At the HSEsol level, a sheet of Sb2S3 (under -0.5% of biaxial strain in its plane) shows a conduction band minimum below the vacuum level of 5.0 eV.